r2SCAN ΔSCF on r2SCAN+rVV10 geometries predicts that a surface Ru atom (bonded to O and 9 Ru, and to Hf of the adsorbate; 1.3 Å below the adsorbate-free surface's top heavy atom) beside intact adsorbed Hf(OMe)4 on 0.25 ML O(hcp)/Ru(0001)-(2×2) (surface coverage 0.99 nm⁻²) (remark: its lab check passed, but had no case like this) has a core-level Ru 3d5/2 binding energy (from the Fermi level, calibrated to one measured line) of 279.79 eV, a core-level Ru 3d5/2 binding-energy shift (relative to the substrate's own line) of -0.20 eV, an initial-state part of the Ru 3d5/2 shift (relative to the substrate's own line) of -0.22 eV and a final-state (screening) part of the Ru 3d5/2 shift (relative to the substrate's own line) of 0.02 eV.